- CaNiTa2N4 in Cmcm: DFT (r2SCAN) resistivity times mean free path along worst axis 116 ×10⁻¹⁶ Ω m²